{"formula": "a free-standing (110) film of 6 cation layers cut from rutile (P42/mnm) SnO2", "case": "2×1 cell, bare, doped with 1 Ge for Sn per 43 Å² cell, dopants in the outermost cation layer", "xc": "one-shot HSE06 on r2SCAN+rVV10 orbitals and geometries", "remark": "not checked against measurements", "solution energy (taking up rutile GeO2 and giving off rutile SnO2) [eV per Ge]": 0.475}